Calculated properties

- CF2* → CF* + F* on Ru(0001) precovered with 3.9 C/nm², A = 1.02 nm²: optB88-vdW//rev-vdW-DF2 (remark: the same calculation in rev-vdW-DF2 missed its lab check on clean surfaces' barriers; the search may have missed a lower arrangement of the layer) E_TS − E_IS, with the adsorbed reactant as initial state 0.21 eV, E_a of the reverse step, with the products adsorbed apart as the reference 0.81 eV, change in transition-state energy from the clean surface, with both energies relative to the gas 0.22 eV